[r²SCAN+rVV10] hydroxylated β-Ga2O3(010) surface with 5.8 terminal and 5.8 bridging OH groups per nm², O atom (in C2H6GaO3; bonded to 2 O; accepting an H bond from O) of the adsorbed product of the step O-GaMe2* + O3 → O-GaMe(OOOMe)* (earlier: GaMe3 binds at O-H and loses Me as CH4), coverage 0.73 per nm² (remark: the product may have lower forms): O-O bond length (min) = 1.41 Å, largest bonded O–O distance = 1.47 Å, H···acceptor distance of the hydrogen bond accepted from O = 2.09 Å, vertical distance above the highest heavy atom of the adsorbate-free surface = 0.5 Å
[r²SCAN] hexagonal silicon (P63/mmc), hexagonal-diamond structure, in shear on (0001) along [1-100], other stresses relaxed: τ_true(γ = 21%) = 9.65 GPa, τ_true(γ = 24.5%) = 10.1 GPa, τ_true(γ = 28%) = 10.3 GPa, τ_true(γ = 31.5%) = 10.2 GPa, τ_true(γ = 35%) = 9.57 GPa
[LAK on r²SCAN geometries] F-43m AlAs host with magnesium incorporated at 3.12% of the aluminum lattice positions (6.8×10²⁰ cm⁻³), periodic array of neutral dopants, at the undoped r2SCAN lattice, no spin-orbit coupling (remark: not checked against measurements): dopant-induced VB edge shift (host-core reference) = 0.081 eV, Bloch character retained by the valence band edge = 93 %, Mg share of the VB edge = 0.8 %, shift of the conduction band minimum on doping, referenced to the host atomic cores = 0.049 eV, remaining spectral weight at the bottom of the conduction band = 99 %, percentage contribution of magnesium to the conduction band minimum (CBM) = 0.4 %
[DD-PBE0 on HSE06 geometries] orthorhombic disilicon dinitride oxide (Cmc21), Ni_Si, charge 0, spin 2, about C1 symmetry, nucleus: Ni with 1 O at 1.77 Å and 3 N at 1.84 to 1.90 Å, part of the defect and with the most spin (remark: transition-metal guests' couplings missed their lab check; much of the isotropic part may be the PAW potential's error; the orbital term is left out, and may be large): ⁶¹Ni isotropic hyperfine coupling constant a_iso = 53.3 MHz
[transition-state theory on HSE06//r²SCAN+rVV10 with r²SCAN+rVV10's prefactor] isolated Au adatom on single-layer MoSe2 (remark: the same calculation in r2SCAN+rVV10 missed its lab check on barriers; only a scale, as the barrier is under 3 kT): rate constant k_hop(25 °C) per path, easiest direction = 1.2e+11 s⁻¹, rate constant k_hop(100 °C) per path, easiest direction = 1.4e+11 s⁻¹, rate constant k_hop(250 °C) per path, easiest direction = 1.6e+11 s⁻¹, rate constant k_hop(400 °C) per path, easiest direction = 1.7e+11 s⁻¹
[RPBE//r²SCAN+rVV10] (001)-oriented GaAs with a clean c(4×4)α surface, reaction Zn(C2H5)2(g) → ZnC2H5* + C2H5* (dissociative adsorption; ZnC2H5 goes to the As atom and C2H5 to the Ga atom) at the two atoms of one dimer (bare Ga and bare As), the dimer is the middle one of its block, 1.28 nm² cell (remark: not checked against measurements): binding energy before reaction (negative if bound) = 0.38 eV, reaction energy relative to the separated reactants = 0.27 eV
[HSE06 ΔSCF on r²SCAN+rVV10 geometries] clean In0.5Ga0.5As(110), surface Ga atom (bonded to 3 As, and to S of the adsorbate; 0.6 Å below the adsorbate-free surface's top heavy atom) beside intact adsorbed EtSH, coverage 0.69 per nm² (remark: its lab check passed, but had no case like this; the alloy is an ordered stand-in; its calibration, in a metal, may not carry over): Ga 2p3/2 core-level binding energy (CLBE, from the surface's pre-adsorption vacuum level, aligned to one measured peak) = 1121.89 eV
[HSE06-D3(BJ)//r²SCAN+rVV10] otherwise H-covered 3C-SiC(001)-2×1, reaction SiCl2(g) → SiCl2* (addition to dangling bonds; one Si atom bonds to the bare site) at a bare Si atom, a neighbouring Si bears H, 1.52 nm² cell (remark: not checked against measurements): binding energy before reaction (negative if bound) = -0.65 eV, reaction energy relative to the separated reactants = -2.08 eV
[DD-r²SCAN] hexagonal gallium nitride, (In_Ga + V_Ga) complex, net spin 2 μB at charge +1 and 3 μB at charge 0 (remark: the same atoms are lower as another defect; may be a broken-symmetry spin state; the spin is unsure; the carrier's state changes on the way, so the curve is extrapolated; the carrier changes its orbital on the way; such barriers missed their lab check, and real ones can be far lower): electron capture barrier from Marcus theory (initial charge state +1) = 2.48 eV
[PBEsol on HSE06 geometries] m-hafnia, (C_O + Ti_Hf) complex, charge +1, spin 1/2, on the O site with 3 Hf at a mean 2.08 Å, about C1 symmetry (remark: this charge is never the stable one): total spin population on the C atoms = 0.52 electrons, total spin population on the Hf atoms = 0.07 electrons, total spin population on the O atoms = 0.27 electrons, total spin population on the Ti atoms = 0.14 electrons
[PBE0-D3(BJ)/SMD//B3LYP-D4 with no outer waters] aqueous conversion of [Cd(C6H4O2)2(H2O)2]²⁻ (distorted trigonal bipyramidal, singlet, ligand bound by 3 phenolic O) to [Cd(C6H4O2)2]²⁻ (tetrahedral, singlet, ligand bound by 4 phenolic O), balanced by liquid water; ligand, in any protonation state: catecholate (remark: not checked against measurements): standard ΔG at 25 °C = -27.0 kJ mol⁻¹
[rev-vdW-DF2] a-InGaZnO4 surface at a coverage of 6.9 OH/nm², band of the O-H stretch of OH bonded to Ga and In (one mode per cell) at the reacting site before the step O-H* + TiCl4 → O-TiCl3* + HCl, 1.2 nm² cell (remark: such values missed their lab check in r2SCAN+rVV10; one small patch, and a learned potential made the glass): harmonic vibrational wavenumber ν̃ = 3644 cm-1